First-principles data

formula	space group	theory	onset of direct absorption at 1 per μm [eV]	computed onset above band gap [eV]	onset of direct absorption at 10 per μm [eV]	direct absorption at 589 nm [per μm]	efficiency of an ideal solar cell 0.5 μm thick by direct absorption [%]
KPaGeO₅	C2/c	r2SCAN shifted to the HSE06 gap	5.70	0.39	6.01	0.00	0.0